Q: What does PBEsol on rescaled r2SCAN geometries give for P trapped at a vacancy of Si in RhSi [Pnma] (P next to 6 Rh and 2 Si, including the vacancy's formation, P taken from PH3 with release of H2, removed Si referred to the pure element) (remark: not checked against measurements)?
A: The solution energy (without zero-point energy) is 0.18 eV and the solution energy (with zero-point energy from r2SCAN) is 0.00 eV.